Simulation summary

When $\mathrm{Cd_{V}}$ in spinel Mg$_{2}$VO$_{4}$ (1-in-4 replacement) is calculated with AM05 (remark: doubtful: it includes the strain energy of another functional's geometry), the ΔE$_{sub}$ is 2.96 eV.

We ran PET-MAD-S 1.6 (machine-learned potential) on $\mathrm{Li_{Mg}}$ (next to 2 Au, 8 Mg and 2 Pd) in Mg$_{8}$PdAu$_{2}$ (space group Immm) (1-in-32 replacement) (remark: doubtful: it relaxed to a cell whose proportions differ from the given one's by over 8%) and found that its ΔE$_{sub}$ is -0.26 eV.

We ran r2SCAN+SOC on Ag substituting for Li in LiIrSn4 (space group Fmmm) (1 in 4) (remark: doubtful: it includes the strain energy of another functional's geometry) and found that its ΔE$_{sub}$ is 1.37 eV.

When W substituting for Ti (12-fold site) in Ti6Ga2C (space group P4/mmm) (1 in 24) is calculated with SG4 (remark: doubtful: it includes the strain energy of another functional's geometry), the ΔE$_{sub}$ is 0.52 eV.